According to GGA-PBEsol, tetragonal Ni3Zr5 [P4/mmm, #123] (on the lattice of Ti5Ni3) has a ⟨dNN⟩ of 2.548 Å and an average distance from the Zr site to the atoms in its nearest-neighbour shell of 2.787 Å.
At the r²SCAN level, tetragonal AgTaZn2 [P4mm, #99] (on the lattice of TaCuZn2) shows a ⟨dNN⟩ of 2.589 Å and a mean Ag-site bond distance (CN = 12) of 2.779 Å.